## orthorhombic SrCaMgP<sub>2</sub> (space group #36), at a temperature of 600 K
r2SCAN+rVV10 results
median free path (heat carriers): 16 nm
median speed (heat carriers): 2.9 km/s
median lifetime (heat carriers): 5.0 ps